Computed values

[DFT (PBE)] tetragonal La2FeAlO6 in I4/m, +3% biaxial strain in the (110) plane (remark: doubtful: the cells may be in different spin or electronic states, so their differences needn't come from the stated change): magnetic moment = 0.5 μB per atom
[r²SCAN+D4] rhombohedral Li3SI in R3: bulk modulus = 28 GPa
[DFT (PBE)] trigonal CrMoN2 in P-3m1 (remark: doubtful): density of states within about 0.2 eV of the Fermi level = 0.681 states/eV per atom, mean Fermi velocity = 4.368 10⁵ m/s, shear modulus (Hill average) = 229.9 GPa, Young's modulus (Hill average) = 564.8 GPa, elastic constant C11 = 586.2 GPa, elastic constant C12 = 182.8 GPa
[DFT (PBEsol)] trigonal Ir2TlPb2 in P-3m1, +1.2% uniaxial strain along [0001]: mean transverse strain = -0.535 %
[RPBE] BaMgF2Cl2 in Cm: volume = 24 Å³ per atom
[PBEsol+SOC] Heusler LiNi2Sn, -1% biaxial strain in the (110) plane: density of states within about 0.2 eV of the Fermi level = 0.630 states/eV per atom, mean Fermi velocity = 5.188 10⁵ m/s
[r2SCAN meta-GGA] cubic PtTe in Fm-3m: density of states within about 0.2 eV of the Fermi level = 0.473 states/eV per atom, mean Fermi velocity = 12.20 10⁵ m/s
[r2SCAN meta-GGA] tetragonal SnGeO4 in I-4m2, -1.2% uniaxial strain along [001]: energy relative to the unstrained cell = 1.012 meV/atom, uniaxial stress, positive in tension = -1.983 GPa
[DFT (PBEsol)] MnFe3Pt2Pd2 in Pmmm: lattice constant a = 3.648 Å, lattice constant b = 3.876 Å, lattice constant c = 7.635 Å, density = 12.70 g/cm³, mean distance to the nearest neighbour = 2.609 Å, shortest distance from Mn to its first shell of neighbours = 2.577 Å
[rev-vdW-DF2] trigonal Ge2InGaTe5 in P3m1, -1% biaxial strain in the (0001) plane: energy relative to the unstrained cell = 1.337 meV/atom, mean in-plane stress, positive in tension = -0.776 GPa
[DFT-LDA] hexagonal InGaO3, -3% biaxial strain in the (11-20) plane: hole mass (harmonic mean over directions) = 1.520 m_e, energy relative to the unstrained cell = 18.01 meV/atom, mean in-plane stress, positive in tension = -8.105 GPa
[DFT (PBEsol)] rhombohedral ZrYAg6 in R-3m: formation energy = -0.1 eV per atom
[r²SCAN+rVV10] cubic Sn7Si in P-43m: volume = 33 Å³ per atom
[DFT (PBEsol)] monoclinic Fe5Co3 in C2/m, +1.2% biaxial strain in the (001) plane: longest distance from Fe to its first shell of neighbours = 2.457 Å, strain normal to the (001) plane = -0.901 %
[rVV10] tetragonal HfZrO4 in I41/a: electron effective mass = 0.87 electron masses
[DFT (PBE)] trigonal GaAl2Sb2As in P3m1, +3% biaxial strain in the (10-10) plane: lattice constant c = 10.80 Å, density = 4.214 g/cm³, mean distance to the nearest neighbour = 2.610 Å, shortest distance from Sb to its first shell of neighbours = 2.669 Å, longest distance from Sb to its first shell of neighbours = 2.759 Å, strain normal to the (10-10) plane = -1.724 %
[MACE-MPA-0 (machine-learned potential)] cubic ScGaO3 in Pm-3m: volume = 14 Å³ per atom
[DFT (PBE)] orthorhombic Na2KSe3 in Amm2 (remark: doubtful: the gap is so narrow that the bands may be inverted): electron effective mass = 0.34 electron masses
[SevenNet-0+D3(BJ) (machine-learned potential)] orthorhombic LiAlBr4 in Cmmm: formation energy = -1.4 eV per atom
[DFT (PBE)] cubic Ta3Co2NiB in Fd-3m: lattice constant a = 11.41 Å
[DFT (PBEsol)] cubic PtZnSi in F-43m: volume = 16 Å³ per atom
[GW (G₀W₀@PBEsol)] Zn3S2Se in P3m1, +1.2% biaxial strain in the (11-20) plane: computed smallest direct gap = 2.128 eV
[DFT-LDA] monoclinic Sc4YInN6 in Pm: computed band gap = 0.5 eV
[WC] Ti2CS in P63/mmc, at 8 GPa: density of states within about 0.2 eV of the Fermi level = 0.248 states/eV per atom